- bare RuAl(110), surface Al atom (bonded to 6 Ru and 3 Al, and to 2 O and Ru of the adsorbate; 0.1 Å below the adsorbate-free surface's top heavy atom; one of 2 alike) beside intact adsorbed RuO4, coverage 1.00 per nm²: r2SCAN+rVV10 (remark: partly dissociated, with a bond stretched by over 18%; at best metastable, as a reacted form is lower) min. Al-Ru bond distance 2.42 angstrom, maximum Al–Ru bond length 2.78 angstrom, shortest Al–Al bond 2.80 angstrom, upper end of the Al–Al bond-length range 2.93 angstrom, minimum substrate–adsorbate bond length d(Al–O) 2.01 angstrom, largest Al(surface)–O(adsorbate) bond distance 2.02 angstrom